Computed values

Formula & System & Functional & Remark & Result \\
\hline
β-Si$_{3}$N$_{4}$(0001) with 6.0 × 10^14 cm⁻² NH$_{2}$ and 6.0 × 10^14 cm⁻² NH & etch step (*N)2(*NH)Si(NH2) + HF(g) + HF(g) → (*N)2(*NH)SiF + HF(g) + NH3(g) (HF replacing NH2, with a second HF as the proton's relay), 1.50 nm² surface cell & ωB97M-V//r2SCAN+rVV10 with a CCSD(T) cluster correction & not checked against measurements; a proton is already shared or passed in the adsorbed state & combined adsorption energy of the two reactant molecules before reaction (negative = exothermic) -1.30 eV \\
hydroxylated (101) face of α-cristobalite (SiO$_{2}$) bearing 4.9 Q³ silanols per nm² & etch step (*O)SiF3 + HF(g) + NH3(g) → *OH + NH3(g) + SiF4(g) (HF breaking the last Si-O back bond, with NH3 as the proton's relay), 1.63 nm² surface cell & rev-vdW-DF2//r2SCAN+rVV10 & not checked against measurements; a proton is already shared or passed in the adsorbed state & combined adsorption energy E$_{ads}$ of both molecules in the pre-reaction complex (negative if favourable) -1.78 eV \\